First-principles data

Task: estimate the rev-vdW-DF2 result for the decomposition step of surface-bound cyclic CH₂CH₂CH₂CH₂CH₂CH₂CHCH to cyclic CH₂CH₂CH₂CHCH₂CH₂CHCH plus adsorbed H on Ir(100) (remark: this method missed its lab check).
Answer: activation energy from the adsorbed reactant 0.62 eV and TS energy vs. gas-phase reactant -1.43 eV